Computed values

* Sr3CrSb2O9 (P-3m1): r²SCAN+U oxygen 2p occupation number per atom 5.1, barycentre of the filled part of the O 2p band referenced to the Fermi energy -5.23 eV
* rhombohedral KBrO$_3$ (R3m): r²SCAN + spin-orbit coupling valence-band spin splitting 5 meV, linear-in-k valence-band spin-splitting parameter 0.09 eV Å, energy separation of the spin-split conduction bands 5 meV, conduction-band spin-splitting constant α 0.16 eV Å
* rhombohedral Ti$_2$Co$_3$Zn$_2$ (R-3m): r²SCAN shear modulus μ 44.5 GPa, Young's modulus E 119 GPa, Poisson ratio 0.34, D$_{calc}$ 7.20 g/cm3, bulk modulus (K) 125 GPa, elastic anisotropy (universal index) 2.9
* triclinic BiCuO(AsO$_4$) (P-1): r²SCAN ratio of bulk to shear moduli (K/G) 1.70, longitudinal wave velocity 3.60 km/s, speed of sound (transverse waves) 2.07 km/s, average speed of sound 2.30 km/s, T$_D$ 285 K, lower limit of lattice thermal conductivity 0.75 W/m-K
* tetragonal LaRu$_2$In$_2$B (P4/mmm): r²SCAN bulk elastic modulus 131 GPa
* monoclinic Sc$_2$ZnAl$_2$ (C2/m): r²SCAN bulk modulus (K) 76.4 GPa
* orthorhombic Hf$_4$V$_3$Mn$_5$ (Amm2): r²SCAN average partial charge on hafnium by Bader partitioning 1.11 e, average partial charge on vanadium by Bader partitioning 0.00 e, average partial charge on manganese by Bader partitioning -0.89 e
* monoclinic NaCrVO$_5$ (C2/c): r²SCAN+U electron density-of-states effective mass 4.5 m₀, conduction band effective density of states N$_c$ at 300 K 2.4e+20 cm⁻³, E(next same-spin CB) − E(lowest CB) 0.00 eV, hole effective mass 0.28 m₀, valence band DOS mass 4.0 m₀, 300 K effective density of valence-band states N$_V$ 2e+20 cm⁻³
* trigonal Ce$_2$NpO$_6$ (P-3m1): r²SCAN+U average Bader volume per Ce atom 14.9 Å³, average Bader volume per Np atom 15.6 Å³, average Bader volume per O atom 12.5 Å³
* ZrTi2Pd4Sb4 (I-42m): r²SCAN shifted to the HSE06 gap computed E$_{onset}$ − E$_g$ 0.51 eV, energy at which direct absorption first reaches 10 per micrometre 1.69 eV, α$_{direct}$ at λ = 589 nm 53 per μm, photovoltaic efficiency limit of a 0.5 μm film from direct optical transitions 19.0 %
* YMg8Ag4 (I4/mmm): r²SCAN yttrium 4d occupation number per atom 2.6, barycentre of the filled part of the Y 4d band referenced to the Fermi energy -1.23 eV, silver 4d occupation number per atom 9.9, barycentre of the filled part of the Ag 4d band referenced to the Fermi energy -5.27 eV
* monoclinic Au$_5$Zn$_2$Ga$_2$ (C2/m): r²SCAN (remark: metallic, and in good metals electrons carry most of the heat) ratio of bulk to shear moduli (K/G) 5.76, longitudinal wave velocity 3.00 km/s, speed of sound (transverse waves) 1.13 km/s, average speed of sound 1.28 km/s, T$_D$ 145 K, lower limit of lattice thermal conductivity 0.42 W/m-K
* triclinic C$_{12}$H$_{12}$N$_2$ (P-1): r²SCAN r²SCAN bandgap excluding SOC 3.17 eV
* Pd5InSn (P4/mmm): r²SCAN average volume per atom 17.3 Å3/atom
* monoclinic AgAuP$_3$ (C2/m): r²SCAN r²SCAN bandgap excluding SOC 0.22 eV
* orthorhombic Se$_2$Br$_2$ (Aea2): r²SCAN+rVV10 selenium 4p occupation number per atom 3.9, centroid of the occupied Se 4p PDOS (E$_{VBM}$ = 0) -3.07 eV, bromine 4p occupation number per atom 5.2, centroid of the occupied Br 4p PDOS (E$_{VBM}$ = 0) -2.23 eV